Computed values

Pb1 Pd1 Pr1 in P-62m | DFT (r2SCAN) | unscreened plasma energy of free electrons 2.51 eV | least unscreened plasma energy over polarisations 2.11 eV | lowest plasmon 12.36 eV | plasmonic quality −ε1/ε2 at 633 nm 0.04 | sunlight absorbed by an opaque piece 44 % | daylight through a 10 nm film 25 %
6H-perovskite Ba3CaSb2O9 | r2SCAN shifted to the HSE06 gap | onset of direct absorption at 1 per μm 5.70 eV | calculated onset above band gap 0.44 eV | onset of direct absorption at 10 per μm 6.20 eV | direct absorption at 589 nm 0.00 per μm | efficiency of an ideal solar cell 0.5 μm thick by direct absorption 0.0 %
Ag1 Hf1 In2 in P4/mmm | DFT (r2SCAN) | mean Bader basin volume (Hf) 16.6 Å³ | mean Bader basin volume (Ag) 21.0 Å³ | mean Bader basin volume (In) 22.1 Å³
C13H22O2 in P21 | r2SCAN+rVV10 | distance to the next valence band 0.10 eV
C6H14N4O2 in C2/c | r2SCAN+rVV10 | gap slope with pressure -101 meV/GPa | calculated gap slope with log volume 1.82 eV | calculated least direct gap slope with log volume 2.08 eV | hydrostatic bulk modulus 18.0 GPa
Ba1 Li1 Lu1 O3 in Cmcm | hybrid DFT (HSE06) | calculated band gap 4.4 eV
Ta2Cr3B4 in P21/c | DFT (r2SCAN) | plasma frequency 3.15 eV | rms Fermi velocity 2.83 ×10⁵ m/s | resistivity times mean free path 14.9 ×10⁻¹⁶ Ω m² | lowest plasma frequency 2.91 eV | highest plasma frequency 3.41 eV | resistivity times mean free path along best axis 13.0 ×10⁻¹⁶ Ω m²
C7H6ClN5 in P21/c | r2SCAN+rVV10 | volume 11 Å³ per atom
Cl6 In1 Nd1 Pb1 in P-31c | hybrid DFT (HSE06) (remark: 4f levels left out) | calculated band gap 4.3 eV
Au1 Ga1 Li2 in F-43m | DFT (r2SCAN) | permittivity at 633 nm (ε1) -16 | permittivity at 633 nm (ε2) 3.8
As4 Zr7 in C2/m | DFT (r2SCAN) | bulk modulus 133 GPa
Ti5In2C3 in R-3m | DFT (r2SCAN) | resistivity times mean free path along worst axis 121 ×10⁻¹⁶ Ω m²
Al2 Au7 Mg1 in I4/mmm | DFT (r2SCAN) | states at Fermi level with spin-orbit coupling 0.29 per eV per atom
CaEu2AsCl3 in P4/mmm | r2SCAN+rVV10 | plasma frequency 0.44 eV | rms Fermi velocity 2.05 ×10⁵ m/s | resistivity times mean free path 647 ×10⁻¹⁶ Ω m² | lowest plasma frequency 0.19 eV | highest plasma frequency 0.52 eV | resistivity times mean free path along best axis 485 ×10⁻¹⁶ Ω m²
Ni4 Ti2 Zn3 in C2/m | DFT (r2SCAN) | resistivity times mean free path along worst axis 39.6 ×10⁻¹⁶ Ω m²
Au5 Ge1 Mg4 in P4/mmm | DFT (r2SCAN) | bulk modulus 95 GPa
Fe2Pd5Pt2 in C2/m | DFT (r2SCAN) | calculated band gap 0.0 eV
Cs2 Nb6 O18 Ti1 in P-3m1 | DFT (r2SCAN) | formation energy -2.9 eV per atom
Cl6 Cs3 Ru1 in C2/m, ruthenium-99 Mössbauer spectra | r2SCAN+rVV10 | isomer shift against Ru metal (Ru) -0.65 mm/s | quadrupole coupling (Ru) 1.43 mm/s | field gradient Vzz (Ru) 18.4 ×10²¹ V/m² | field gradient's asymmetry (Ru) 0.02
C2H18F6N8O2Si in P-1 | r2SCAN+SOC | valence spin splitting 0.00 meV | valence spin splitting coefficient α 0.00 eV Å | conduction spin splitting 0.00 meV | conduction spin splitting coefficient α 0.00 eV Å
Ga4 Pt1 Y1 in Cmcm | DFT (r2SCAN) | formation energy -0.7 eV per atom
La3 Rb3 Te8 U1 in R-3m | r2SCAN+rVV10 | formation energy -1.6 eV per atom
As2 Gd1 Ni2 in I4/mmm | DFT (r2SCAN) | band centre from the Fermi level (filled shells, As 4s) -12.47 eV | electrons per atom (filled shells, As 4p) 3.7 | band centre from the Fermi level (filled shells, As 4p) -4.85 eV
Sn1 Sr4 Te5 in I4/mmm | hybrid DFT (HSE06) | calculated least direct gap 1.22 eV | calculated band gap with spin-orbit coupling 1.08 eV | calculated least direct gap with spin-orbit coupling 1.08 eV
Mn2 O14 Pr3 Sb3 in R-3m | r2SCAN+U (remark: 4f levels left out; 4f moments left out) | gap slope with pressure 5.4 meV/GPa | calculated gap slope with log volume -0.90 eV | calculated least direct gap slope with log volume -0.90 eV | log moment slope with log volume 0.03 | hydrostatic bulk modulus 168 GPa
Bi1 Ca2 Cd1 P1 in Cmc21 | r2SCAN+rVV10 | electron effective mass 0.17 electron masses
I6 La1 Na2 Tl1 in R3 | r2SCAN+rVV10 | mean Bader basin volume (Na) 10.2 Å³ | mean Bader basin volume (Tl) 33.7 Å³ | mean Bader basin volume (La) 23.4 Å³ | mean Bader basin volume (I) 55.3 Å³
Au1 Sn3 Te2 in I4/mmm | r2SCAN+rVV10 | permittivity at 633 nm (ε1) -8.2 | permittivity at 633 nm (ε2) 30
O13 Pb4 Te1 Ti3 in R3m | hybrid DFT (HSE06) | calculated band gap 2.4 eV
ordered Ag2Se0.5S0.5 in P4mm | DFT (r2SCAN) | mean Bader charge (Ag) 0.29 e | mean Bader charge (Se) -0.51 e | mean Bader charge (S) -0.66 e
C14H24CuN2O10S4 in P-1 | r2SCAN+rVV10 shifted to the HSE06 gap | onset of direct absorption at 1 per μm 4.72 eV | calculated onset above band gap 0.77 eV | onset of direct absorption at 10 per μm 4.83 eV | direct absorption at 589 nm 0.00 per μm | efficiency of an ideal solar cell 0.5 μm thick by direct absorption 0.0 %
Ru1 Y1 Zn1 in Pnma, ruthenium-99 Mössbauer spectra | DFT (r2SCAN) | isomer shift against Ru metal (Ru) -0.10 mm/s | quadrupole coupling (Ru) -0.32 mm/s | field gradient Vzz (Ru) -4.17 ×10²¹ V/m² | field gradient's asymmetry (Ru) 0.41